First-principles data

Q: What does DFT (r2SCAN) give for Ca3AgGa2 (No. 123)?
A: The electrons per atom (filled shells, Ag 4d) is 9.9, the band centre from the Fermi level (filled shells, Ag 4d) is -4.90 eV, the electrons per atom (filled shells, Ga 4s) is 1.6, the band centre from the Fermi level (filled shells, Ga 4s) is -5.84 eV, the electrons per atom (filled shells, Ga 4p) is 2.8 and the band centre from the Fermi level (filled shells, Ga 4p) is -1.46 eV.

Q: What does DFT (r2SCAN) give for glycine sodium nitrate (Na(C2H5O2N)(NO3)) (No. 9)?
A: The electrons per atom (filled shells, H 1s) is 0.5 and the band centre from the valence band top (filled shells, H 1s) is -6.28 eV.

Q: What does r²SCAN+U give for Ag2Cu3Cl8 (No. 12)?
A: The electrons per atom (filled shells, Ag 4d) is 9.9, the band centre from the valence band top (filled shells, Ag 4d) is -2.02 eV, the electrons per atom (filled shells, Cu 3d) is 9.4, the band centre from the valence band top (filled shells, Cu 3d) is -4.24 eV, the electrons per atom (filled shells, Cl 3p) is 5.5 and the band centre from the valence band top (filled shells, Cl 3p) is -3.15 eV.

Task: estimate the DFT (r2SCAN) result for LaFe4Zn8 (No. 139).
Answer: electrons per atom (filled shells, La 5d) 3.1, band centre from the Fermi level (filled shells, La 5d) -2.31 eV, electrons per atom (filled shells, La 4f) 0.2, band centre from the Fermi level (filled shells, La 4f) -1.73 eV, electrons per atom (filled shells, Fe 3d) 6.8 and band centre from the Fermi level (filled shells, Fe 3d) -2.55 eV

Q: What does DFT (r2SCAN) give for Cs2Pb(CO3)2 (R-3m)?
A: The electrons per atom (filled shells, Cs 5p) is 5.9, the band centre from the valence band top (filled shells, Cs 5p) is -6.85 eV, the electrons per atom (filled shells, Pb 6s) is 1.9, the band centre from the valence band top (filled shells, Pb 6s) is -5.53 eV, the electrons per atom (filled shells, Pb 6p) is 0.8 and the band centre from the valence band top (filled shells, Pb 6p) is -5.01 eV.

Q: What does r²SCAN+U give for MgMnTi(PO4)3 (Cc)?
A: The electrons per atom (filled shells, O 2p) is 5.1 and the band centre from the valence band top (filled shells, O 2p) is -4.06 eV.

Q: What does DFT (r2SCAN) give for Hf4N5 (No. 87)?
A: The electrons per atom (filled shells, Hf 5d) is 2.1, the band centre from the Fermi level (filled shells, Hf 5d) is -4.80 eV, the electrons per atom (filled shells, N 2p) is 4.1 and the band centre from the Fermi level (filled shells, N 2p) is -4.54 eV.

Q: What does r²SCAN+U give for LiSr2PuO6 (No. 14)?
A: The electrons per atom (filled shells, Pu 6d) is 1.7, the band centre from the valence band top (filled shells, Pu 6d) is -3.20 eV, the electrons per atom (filled shells, Pu 5f) is 4.7, the band centre from the valence band top (filled shells, Pu 5f) is -1.81 eV, the electrons per atom (filled shells, O 2p) is 4.8 and the band centre from the valence band top (filled shells, O 2p) is -1.88 eV.